Calculated properties

Task: estimate the PBEsol result for CPbSn2 (Pmn21, #31) (remark: doubtful: the cell and its end members may not have kept one structure).
Answer: mixing enthalpy with respect to Pmmn CPb3 and Pmmn CSn3 -20.82 meV per atom

Q: What does PET-OMat-S (machine-learned potential) give for CPb2Sn (Pmn21, #31) (remark: doubtful: the cell and its end members may not have kept one structure)?
A: The mixing enthalpy with respect to Pmmn CPb3 and Pmmn CSn3 is 41.42 meV per atom.